Calculated properties

| formula | space group | case | theory | remark | relative energy E_rel (reference: C2/m ordering) [meV/atom] |
|---|---|---|---|---|---|
| MgZnO2 | P4/mmm | - | r2SCAN meta-GGA | - | -0.435 |
| Sr2HfZrO6 | Pmma, no. 51 | - | DFT (PBEsol) | - | 0.342 |
| Ti2CN | C2/m, no. 12 | R-3m configuration | PET-OMat-S (machine-learned potential) | - | -0.694 |
| HfNbN2 | C2 | - | rSCAN | doubtful: it includes the strain energy of another functional's geometry | 30.66 |
| ordered Sn0.5Ge0.5Se2 | P-1, no. 2 | - | PET-OMat-S (machine-learned potential) | doubtful: it includes the strain energy of another functional's geometry | 0.408 |
| FePb2TaO6 | Pmna, no. 53 | - | rSCAN | not the ground state; doubtful: it includes the strain energy of another functional's geometry | 5.969 |
| ordered Sn0.5Ge0.5Te | C2/m, no. 12 | R-3m configuration | DFT (PBE) | - | -10.64 |
| LuAg2GaO4 | P1, no. 1 | - | r2SCAN meta-GGA | doubtful: it includes the strain energy of another functional's geometry | -9.892 |
| Zr2CN | C2/c, no. 15 | - | SevenNet-0 (machine-learned potential) | - | -0.405 |